DFT results

formula  space group  case  functional  remark  Marcus activation energy for hole capture by the defect in charge state +1 [eV]
α-quartz SiO2  P3221  interstitial Si, net spin 0 μB at charge +2 and 1 μB at charge +1, in a metastable form at charge +1  HSE06  other motions may carry the capture; one vibration describes it poorly; such barriers missed their lab check, and real ones can be far lower  1.64